Simulation summary

Task: estimate the PET-OMat-S (machine-learned potential) result for CrFePt2 (P4/mmm).
Answer: volume 13 Å3/atom

Q: What does PET-OMat-S (machine-learned potential) give for ScRuAl2O6 (R3) (remark: without LO-TO splitting)?
A: The ω_max(Γ) is 666 1/cm.